Q: What does r2SCAN give for NiZn2 [Cmcm]?
A: The fully quasi-harmonic mean linear thermal expansivity at T = 300 K computed with r2SCAN is 17.6 10⁻⁶/K and the degree of cancellation of the positive thermal expansivity contribution by negative-γ phonon modes at T = 300 K (r2SCAN meta-GGA) is 0.00 %.

Task: estimate the r2SCAN result for CuAl4 [I4/m].
Answer: theoretical density 3.81 g/cm^3, decomposition energy ΔE_d (compound minus competing phases) 106 meV atom⁻¹, atomization energy per atom 3.68 eV per atom and DOS at the Fermi level 0.33 per eV per atom

Q: What does r2SCAN give for a (10-10)-oriented surface of Mn3Pt [P63/mmc]?
A: The specific surface energy is 1.7 J m⁻².

Task: estimate the Boltzmann transport with scattering in proportion to the density of states (r²SCAN's bands fitted to HSE06's, with spin-orbit coupling) result for CdSbAs [I212121] (temperature: 600, bands: hse06, doping: 19).
Answer: thermoelectric power for 10¹⁹ electrons/cm³ at 600 K in the DOS scattering model -154 uV/K and thermopower at 600 K for 10¹⁹ cm⁻³ hole doping with a scattering rate proportional to the density of states 184 uV/K